First-principles data

crystal, case, functional, remark, result
amorphous SiO2 with 4.1 F/nm², "ligand transfer F* + AlCl(CH3)2 → CH3* + AlFCl(CH3), which hands CH3 to a top Si atom (originally bonded to 3 O and 1 F), simulation cell with a 1.45 nm² cross-section parallel to the surface", ωB97M-V//r²SCAN+rVV10, not checked against measurements; one patch of a glass that a learned potential made, "pre-reaction adsorption energy, negative for a bound state -0.82 eV; ΔE_rxn (separated reactants → separated products) -0.56 eV; energy of reaction from the isolated reactants to the adsorbed products, without desorption -1.34 eV; E_des(product) 0.78 eV"
Si(100)-(2×1) passivated with one H per dimer atom (two per dimer), "etch step H2O2(g) → H2O (near the surface, with no covalent bond to it) + O (on its neighbour Si and a further Si), with the surface's Si-Si parted (the first reaction of H2O2 near the Si-Si back bond of (*Ge)(*Si)(*SiH)SiH; Ge in place of one of the site's Si neighbours), simulation cell with a 1.18 nm² cross-section parallel to the surface", r²SCAN+rVV10, not checked against measurements, "pre-reaction adsorption energy, negative for a bound state -0.29 eV; energy of the product relative to the separated reactants -4.94 eV"
"H/Si(001)-(2×1), H-covered everywhere but the reaction site", "reaction Ga(CH3)3(g) → Ga(CH3)2* + CH3* (dissociative adsorption) at the two atoms of one dimer (bare Ge and bare Ge), cell cross-section 2.36 nm² parallel to the surface", HSE06-D3(BJ)//r²SCAN+rVV10 with a ωB97M-V cluster correction, not checked against measurements, "adsorption energy prior to reaction, negative for binding -0.70 eV; E(product) − E(separated reactants) -2.40 eV"
β-phase Si3N4(0001) with surface group densities of 6.0 nm⁻² (NH2) and 6.0 nm⁻² (NH), "reaction N-AlMeCl* + NH3 → N-AlCl(NH2)* + CH4 (co-reactant's ligand exchange; following N-H* + AlMe2Cl → N-AlMeCl* + CH4; the grafted Al is bonded to one N and two NH2 of the surface), cell cross-section 1.50 nm² parallel to the surface", r²SCAN+rVV10, not checked against measurements, "adsorption energy prior to reaction, negative for binding -0.39 eV; ΔE_rxn from the separated reactants to the separated products -1.02 eV; energy of reaction from isolated reactants to adsorbed products, before any product desorbs -1.19 eV; energy required to desorb the gaseous product 0.17 eV"